HfSi₄TaTi₂ [#47], +2% biaxial strain in the (001) plane | PET-MAD-S 1.6 (machine-learned potential) | average volume per atom: 15.9 Å3/atom
Ni₂PtRuSi₄ [#6], +3% uniaxial strain along [100] | DFT (PBE) | longest Pt–neighbour distance in the first coordination sphere: 2.942 Å | mean transverse strain ε_trans: -1.153 %